We ran LDA on Tl2LiMnH6 (P-3m1) (at 6 GPa) and found that its density of states N(E) averaged over approximately EF ± 0.2 eV is 0.341 states/eV per atom, its spin polarization near the Fermi level is -41.78 %, its largest local magnetic moment (spin contribution) is 1.234 Bohr magnetons, its MAE per atom (> 0 for easy axis) is -0.037 meV atom⁻¹, its magnetocrystalline anisotropy constant K (K > 0 for an easy axis) is -0.653 MJ/m³ and its orbital contribution to the magnetic moment of the most magnetic element is 0.006 Bohr magnetons.
We ran rev-vdW-DF2+SOC on NbSnS2Se2 (P-3m1) and found that its density of states N(E) averaged over approximately EF ± 0.2 eV is 0.379 states/eV per atom.
When HgBe3S3Te (R3m) is calculated with r2SCAN, the density of states N(E) averaged over approximately EF ± 0.2 eV is 0.198 states/eV per atom, the c11 is 126.3 GPa, the c12 is 49.49 GPa, the c13 is 6.38 GPa, the c33 is 39.91 GPa and the c44 is -3.61 GPa.
We ran PBEsol on CrPd3 (I4/mmm) (at 2.5 GPa) and found that its density of states N(E) averaged over approximately EF ± 0.2 eV is 1.280 states/eV per atom, its spin polarization near the Fermi level is 54.97 % and its largest local magnetic moment (spin contribution) is 2.607 Bohr magnetons.
When TaCo2B4 (Immm) is calculated with BLYP, the density of states N(E) averaged over approximately EF ± 0.2 eV is 0.318 states/eV per atom.
We ran OFR2 on TiSTe (R-3m) and found that its density of states N(E) averaged over approximately EF ± 0.2 eV is 0.427 states/eV per atom.
We ran HSE06 on rock-salt NbC ([110]–[001] shear strain: +1.12%) (remark: doubtful: the differences between the cells may be largely numerical noise or rounding) and found that its density of states N(E) averaged over approximately EF ± 0.2 eV is 0.285 states/eV per atom and its Fermi velocity averaged over the Fermi surface is 10.33 10⁵ m/s.
We ran r²SCAN+D3(BJ) on V2Se3 (C2/m) (uniaxially strained by +1.6% along [010]) (remark: doubtful: the average over energy may be far from the value at the Fermi level itself, and can even change the other way) and found that its density of states N(E) averaged over approximately EF ± 0.2 eV is 0.395 states/eV per atom.